Computed values

We ran r²SCAN on TiCr2VC2 [P6_3/mmc] (cell parameters taken from TiCr2AlC2) (remark: doubtful) and found that its magnetic moment per atom is 0.11 μB per atom.